Calculated properties

We ran HSE06 on r2SCAN+rVV10 geometries on monoclinic (P21/c) HfO2 with Li on 6.25% of the cation sites and compensating vacancies on 4.69% of the O sites (stress-free, one quasi-random Hf30Li2O61 cell) (remark: not checked against measurements) and found that its energy relative to the polar Pca21 phase is -62.9 meV per formula unit.
We ran r2SCAN+rVV10 on non-polar orthorhombic (Pbcn) HfO2 with Ca on 3.12% of the cation sites and Nb on 6.25% of the cation sites (stress-free, one quasi-random Hf29Nb2CaO64 cell) (remark: not checked against measurements) and found that its energy relative to the polar Pca21 phase is 64.1 meV per formula unit.
We ran DFT-LDA on P21/c monoclinic Hf0.5Zr0.5O2 with 6.25% Al and 6.25% Gd cation-site substitution and 3.12% compensating O-site vacancies (stress-free, Hf14Zr14Al2Gd2O62 SQS supercell, one configuration) (remark: not checked against measurements; a more distorted form of the stress-free monoclinic phase is lower) and found that its energy relative to the polar Pca21 phase is -25.4 meV per formula unit.
We ran r2SCAN+rVV10 on ZrO2 with the monoclinic P21/c structure, Pr acceptors on 6.25% of the cation sublattice, O-site vacancies (1.56%) providing charge compensation (stress-free, Zr30Pr2O63 SQS supercell, one configuration) (remark: not checked against measurements) and found that its energy relative to the polar Pca21 phase is -12.1 meV per formula unit.
When antipolar orthorhombic (Pbca) ZrO2 with Ba on 3.12% of the cation sites and W on 3.12% of the cation sites (stress-free, one quasi-random Zr30BaWO64 cell) is calculated with r2SCAN+rVV10 (remark: not checked against measurements), the energy relative to the polar Pca21 phase is -18.1 meV per formula unit.
We ran r2SCAN meta-GGA on monoclinic (P21/c) HfO2 with Ag on 6.25% of the cation sites and compensating vacancies on 4.69% of the O sites (stress-free, one quasi-random Hf30Ag2O61 cell) (remark: not checked against measurements) and found that its energy relative to the polar Pca21 phase is -52.9 meV per formula unit.
We ran DFT-LDA on (Al, V) co-doped monoclinic HfO2 (P21/c) with 6.25% Al and 6.25% V on the cation sites (stress-free, Hf28Al2V2O64 SQS supercell, one configuration) (remark: not checked against measurements) and found that its energy relative to the polar Pca21 phase is -43.8 meV per formula unit.
We ran HSE06 on r2SCAN+rVV10 geometries on (Ca, W) co-doped monoclinic Hf0.5Zr0.5O2 (P21/c) with 3.12% Ca and 3.12% W on the cation sites (stress-free, Hf15Zr15CaWO64 SQS supercell, one configuration) (remark: not checked against measurements) and found that its energy relative to the polar Pca21 phase is -57.3 meV per formula unit.
We ran HSE06 on r2SCAN+rVV10 geometries on non-polar orthorhombic (Pbcn) HfO2 with S on 6.25% of the anion sites (σ = 0, Hf32O60S4 supercell) (remark: not checked against measurements) and found that its energy relative to the polar Pca21 phase is -53.6 meV per formula unit.
When scandium- and hydrogen-doped HfO2 in the nonpolar Pbcn o-phase (6.25% of cation sites and 3.12% of anion sites, respectively) (stress-free, Hf30Sc2O62H2 SQS supercell, one configuration) is calculated with HSE06 on r2SCAN+rVV10 geometries (remark: not checked against measurements), the energy relative to the polar Pca21 phase is 12.1 meV per formula unit.
We ran HSE06 on r2SCAN+rVV10 geometries on HfO2, tetragonal, S.G. P42/nmc, cation sites 6.25% Sc and 3.12% Mo (stress-free, Hf29Sc2MoO64 SQS supercell, one configuration) (remark: the same calculation in r2SCAN+rVV10 missed its lab check) and found that its energy relative to the polar Pca21 phase is 51.9 meV per formula unit.
When non-polar orthorhombic (Pbcn) HfO2 with Mg on 3.12% of the cation sites and W on 3.12% of the cation sites (stress-free, one quasi-random Hf30MgWO64 cell) is calculated with HSE06 on r2SCAN+rVV10 geometries (remark: not checked against measurements), the energy relative to the polar Pca21 phase is -20.9 meV per formula unit.
We ran DFT (PBEsol) on antipolar Pbca Hf0.5Zr0.5O2 co-doped with 12.5% Ta on the cation sublattice and 6.25% N on the anion sublattice (stress-free, Hf14Zr14Ta4O60N4 SQS supercell, one configuration) (remark: not checked against measurements) and found that its energy relative to the polar Pca21 phase is -7.4 meV per formula unit.
We ran DFT (PBEsol) on antipolar orthorhombic (Pbca) Hf0.5Zr0.5O2 with Na on 6.25% of the cation sites and compensating vacancies on 4.69% of the O sites (stress-free, one quasi-random Hf15Zr15Na2O61 cell) (remark: not checked against measurements) and found that its energy relative to the polar Pca21 phase is -22.8 meV per formula unit.
We ran HSE06 on r2SCAN+rVV10 geometries on C-doped antipolar Pbca HfO2 (1.56% of anion sites) with charge-compensating vacancies on 1.56% of the O sites (σ = 0, Hf32CO62 supercell) (remark: not checked against measurements) and found that its energy relative to the polar Pca21 phase is -9.0 meV per formula unit.
We ran r2SCAN+rVV10 on non-polar orthorhombic (Pbcn) HfO2 with Mg on 3.12% of the cation sites and Nb on 6.25% of the cation sites (stress-free, one quasi-random Hf29Nb2MgO64 cell) (remark: not checked against measurements) and found that its energy relative to the polar Pca21 phase is 54.6 meV per formula unit.
When tetragonal (P42/nmc) HfO2 with Si on 3.12% of the cation sites and Ce on 3.12% of the cation sites (stress-free, one quasi-random Hf30SiCeO64 cell) is calculated with DFT-LDA (remark: the same calculation in r2SCAN+rVV10 missed its lab check; the tetragonal cell is distorted, and is tetragonal only on average), the energy relative to the polar Pca21 phase is 6.5 meV per formula unit.
We ran DFT-LDA on HfO2 in the orthorhombic Pbcn structure with 3.12% Sc and 3.12% V substitution on the cation sublattice (stress-free, Hf30ScVO64 SQS supercell, one configuration) (remark: not checked against measurements) and found that its energy relative to the polar Pca21 phase is 102.2 meV per formula unit.
We ran DFT (PBEsol) on (Mg, W) co-doped monoclinic ZrO2 (P21/c) with 3.12% Mg and 3.12% W on the cation sites (stress-free, Zr30MgWO64 SQS supercell, one configuration) (remark: not checked against measurements) and found that its energy relative to the polar Pca21 phase is -50.5 meV per formula unit.
When ZrO2 in the antipolar Pbca structure, dual-substituted on the cation sublattice with 12.5% La and 6.25% Mo (stress-free, Zr26La4Mo2O64 SQS supercell, one configuration) is calculated with r2SCAN meta-GGA (remark: not checked against measurements), the energy relative to the polar Pca21 phase is 9.5 meV per formula unit.
We ran DFT (PBEsol) on tetragonal (P42/nmc) Hf0.5Zr0.5O2 with Ca on 3.12% of the cation sites and Ta on 6.25% of the cation sites (stress-free, one quasi-random Zr15Hf14Ta2CaO64 cell) (remark: the same calculation in r2SCAN+rVV10 missed its lab check; the tetragonal cell is distorted, and is tetragonal only on average) and found that its energy relative to the polar Pca21 phase is 38.4 meV per formula unit.
When Pbca Hf0.5Zr0.5O2 with 6.25% Si cation-site substitution and 1.56% uncompensated O-site vacancies (stress-free, Hf15Zr15Si2O63 SQS supercell, one configuration) is calculated with r2SCAN+rVV10 (remark: not checked against measurements), the energy relative to the polar Pca21 phase is 22.2 meV per formula unit.
When P21/c-phase Hf0.5Zr0.5O2 with 3.12% of the cation sites taken by Y and 1.56% of the anion sites taken by F (stress-free, Zr16Hf15YO63F SQS supercell, one configuration) is calculated with r2SCAN+rVV10 (remark: not checked against measurements), the energy relative to the polar Pca21 phase is -35.6 meV per formula unit.
When ZrO2 in the antipolar Pbca structure, dual-substituted on the cation sublattice with 6.25% Mg and 12.5% Ta (stress-free, Zr26Ta4Mg2O64 SQS supercell, one configuration) is calculated with DFT (PBEsol) (remark: not checked against measurements), the energy relative to the polar Pca21 phase is -5.8 meV per formula unit.
We ran r2SCAN+rVV10 on HfO2 in the orthorhombic Pbcn structure with 6.25% Mg and 12.5% Nb substitution on the cation sublattice (stress-free, Hf26Nb4Mg2O64 SQS supercell, one configuration) (remark: not checked against measurements) and found that its energy relative to the polar Pca21 phase is 46.4 meV per formula unit.
When HfO2, tetragonal, S.G. P42/nmc, cation sites 3.12% Ca and 6.25% Ta (stress-free, Hf29Ta2CaO64 SQS supercell, one configuration) is calculated with r2SCAN+rVV10 (remark: this method missed its lab check; the tetragonal cell is distorted, and is tetragonal only on average), the energy relative to the polar Pca21 phase is 55.2 meV per formula unit.
We ran DFT (PBEsol) on t-phase (P42/nmc) ZrO2 with Al and Si dopants on 6.25% and 3.12% of the cation sites and compensating vacancies on 1.56% of the O sublattice (stress-free, Zr29Al2SiO63 SQS supercell, one configuration) (remark: the same calculation in r2SCAN+rVV10 missed its lab check; the polar phase is strongly distorted) and found that its energy relative to the polar Pca21 phase is -27.5 meV per formula unit.
We ran HSE06 on r2SCAN+rVV10 geometries on 6.25 cat.% La-doped tetragonal HfO2 (P42/nmc) with 1.56% compensating plus 1.56% uncompensated vacancies on the O sites (stress-free, Hf30La2O62 SQS supercell, one configuration) (remark: the same calculation in r2SCAN+rVV10 missed its lab check; the tetragonal cell is distorted, and is tetragonal only on average) and found that its energy relative to the polar Pca21 phase is 25.8 meV per formula unit.
We ran DFT-LDA on Hf0.5Zr0.5O2 in the antipolar Pbca structure, dual-substituted on the cation sublattice with 6.25% Ba and 12.5% Ta (stress-free, Hf13Zr13Ta4Ba2O64 SQS supercell, one configuration) (remark: not checked against measurements) and found that its energy relative to the polar Pca21 phase is -18.5 meV per formula unit.
When HfO2 in the orthorhombic Pbcn structure with 6.25% Ca and 12.5% Ta substitution on the cation sublattice (stress-free, Hf26Ta4Ca2O64 SQS supercell, one configuration) is calculated with DFT (PBEsol) (remark: not checked against measurements), the energy relative to the polar Pca21 phase is 44.6 meV per formula unit.
When Na-substituted Pbca HfO2 (antipolar orthorhombic), Na/(all cations) = 6.25%, compensating O vacancy site fraction = 4.69% (stress-free, Hf30Na2O61 SQS supercell, one configuration) is calculated with HSE06 on r2SCAN+rVV10 geometries (remark: not checked against measurements), the energy relative to the polar Pca21 phase is -8.1 meV per formula unit.
We ran DFT-LDA on monoclinic (P21/c) HfO2 with Sc on 12.5% of the cation sites and W on 6.25% of the cation sites (stress-free, one quasi-random Hf26Sc4W2O64 cell) (remark: not checked against measurements) and found that its energy relative to the polar Pca21 phase is -60.4 meV per formula unit.